Q: What does r2SCAN+rVV10 give for Pt5Ba8 (#38)?
A: The ΔE_f is -0.7 eV atom⁻¹.

Task: estimate the r²SCAN result for RuBa4O6 (#167).
Answer: ΔE_f -2.5 eV atom⁻¹

Task: estimate the r²SCAN result for Ag20Au15Sn (Pmm2).
Answer: ΔE_f -0.1 eV atom⁻¹

Task: estimate the r2SCAN+rVV10 result for CaHgPb (P63mc).
Answer: ΔE_f -0.5 eV atom⁻¹

Q: What does r2SCAN+rVV10 give for BaPd3S4 (Pm-3n)?
A: The ΔE_f is -0.9 eV atom⁻¹.

Q: What does r2SCAN+rVV10 give for ZnBaSb2 (#129)?
A: The ΔE_f is -0.8 eV atom⁻¹.

Task: estimate the optB86b-vdW result for titanium tritelluride (#11).
Answer: ΔE_f -0.5 eV atom⁻¹

Q: What does HSE06 give for Mg2Sn3O8 (P63mc)?
A: The ΔE_f is -2.0 eV atom⁻¹.